Computed values

## (101)-oriented alpha-cristobalite SiO2 with 4.9 Q3 Si-OH surface sites per nm², gain peak (mostly the O-H stretch of weakly hydrogen-bonded OH bonded to Si; the lower in wavenumber of 2 such) in the infrared difference spectrum (after less before, reacting groups only, field normal to the surface, 20 cm-1 line width) of the step Hf-O-H* + AlMe3 → Hf-O-AlMe2* + CH4 (earlier: HfCl4 binds at O-H and loses Cl as HCl, then H2O replaces the grafted group's Cl with OH, releasing HCl (three times)), cell covering 1.6 square nanometres
r2SCAN+rVV10 results
remark: not checked against measurements; the product may have lower forms
infrared intensity gained (per cell, as that of one line of the same height): 140 km/mol